Computed values

| formula | symmetry | case | theory | defect formation enthalpy ΔHf [eV] |
|---|---|---|---|---|
| BeZnTe2 | P3m1 | neutral Te-on-Zn antisite, 36-atom cell, from the pure elements | r2SCAN+D4 | 3.41 |